Simulation summary

Compound; System; Functional; Remark; Result
Si substituting for Hf paired with an O vacancy at the 180° domain wall on (100) in polar orthorhombic (Pca2₁) HfO2; tetragonal sense reversed at the wall, polar layers in step, q = 0, defect at (0, 0, 0) and (0.25, -0.25, 0.25) of the non-polar parent cell, 3-fold O, 51 Å²/defect of wall; r2SCAN on r2SCAN+rVV10 geometries; "not checked against measurements; the defect partly reverses its neighbours; the wall is held partway through a step, so it depends on the defects' spacing"; defect–wall interaction energy, with attraction counted as positive 0.642 eV
B-for-Ga substitution at the (11-20) 180° domain wall of wurtzite-structure GaN; wall: armchair IDB, defect charge: 0, wall area per defect: 114 Å²; PBEsol on r2SCAN+rVV10 geometries; not checked against measurements; "defect–wall interaction energy, with attraction counted as positive 0.244 eV; energy difference between the two domains (absolute value) 0.000 eV"
a proton bound to O at the 180° domain wall on (110) in polar orthorhombic (Pca21) Hf0.5Zr0.5O2; with the tetragonal pattern reversed and the polar layers in register, cations ordered in planes that alternate along c, charge +1, defect at (0.25, 0.75, 0.25) of the non-polar parent's cell, 3-fold O site, one defect per 74 Å² of wall; r2SCAN on r2SCAN+rVV10 geometries; "not checked against measurements; uncorrected for its images' field, which can attract the wall"; "defect–wall interaction energy, with attraction counted as positive 0.149 eV; energy difference between the two domains (absolute value) 0.000 eV"
gadolinium on the hafnium sublattice at the 90-degree head-to-tail (011) domain wall in Pca21-phase Hf0.5Zr0.5O2; a twin that exchanges b and c, by the operation (a,c,b), cations ordered in planes that alternate along a, charge -1, defect at (0, 0, 0) of the non-polar parent's cell, one defect per 75 Å² of wall; r2SCAN+rVV10; "not checked against measurements; the periodic cell distorts the wall's potential step; the wall slides freely from some places; a deeper place may be missing; uncorrected for its images' field, which can attract the wall"; defect–wall interaction energy, with attraction counted as positive 0.079 eV
a vacancy of O at the 180° domain wall on (010) in polar orthorhombic (Pca21) HfO2; with the tetragonal pattern kept and the polar layers in register, charge +1, defect at (0.25, 0.25, 0.25) of the non-polar parent's cell, 4-fold O site, one defect per 53 Å² of wall; r2SCAN on r2SCAN+rVV10 geometries; "not checked against measurements; uncorrected for its images' field, which can attract the wall"; "defect–wall interaction energy, with attraction counted as positive 0.468 eV; energy difference between the two domains (absolute value) 0.001 eV"
Na-for-Zn substitution at the (21-30) 180° domain wall of wurtzite-structure ZnO; kinked IDB*, kink spacing 2½ cells, migrating by kink motion, charge state -1, one defect per 89 Å² of wall; PBEsol on r2SCAN+rVV10 geometries; "not checked against measurements; uncorrected for its images' field, which can attract the wall"; "defect–wall interaction energy, with attraction counted as positive 0.082 eV; energy difference between the two domains (absolute value) 0.000 eV"
Sr in place of Hf at the head-to-tail 90° domain wall on (011) in polar orthorhombic (Pca21) HfO2; a twin that exchanges b and c, by the operation (a,c,b), charge -2, defect at (0, 0, 0) of the non-polar parent's cell, one defect per 74 Å² of wall; LDA on r2SCAN+rVV10 geometries; "not checked against measurements; the periodic cell distorts the wall's potential step; the wall slides freely from some places; the wall is held partway through a step, so it depends on the defects' spacing; uncorrected for its images' field, which can attract the wall"; defect–wall interaction energy, with attraction counted as positive 0.184 eV
Al substituting for Hf at the 180° domain wall on (010) in ferroelectric orthorhombic (Pca2_1) HfO2; tetragonal pattern preserved, polar layers aligned, ε = +1% biaxial ⊥ polar axis, q = -1, site (0, 0, 0) in the non-polar parent cell, 53 Å² of wall per defect; r2SCAN on r2SCAN+rVV10 geometries; "not checked against measurements; uncorrected for its images' field, which can attract the wall"; "defect–wall interaction energy, with attraction counted as positive 0.529 eV; energy difference between the two domains (absolute value) 0.001 eV"